* diamond cubic elemental silicon in Fd-3m, substitutional Ta atom, charge 0, spin 1/2, about D2d symmetry, nucleus: Si with 3 Si at 2.35 Å and 1 Ta at 2.51 Å, 2.51 Å from the atom with the most spin, mean of 4 alike: DD-PBE0 on HSE06 geometries (remark: the isotropic part lacks core polarization) Fermi-contact hyperfine coupling a for silicon-29 24.6 MHz, anisotropic ²⁹Si hyperfine constant b (A∥ = a + 2b) 0.70 MHz